Calculated properties

Compound, Space group, Theory, Remark, Direction-averaged hole mass mh (harmonic mean) [mₑ]
lutetium bismuth oxide (LuBiO4), P2/c, DFT-r2SCAN, doubtful, 1.227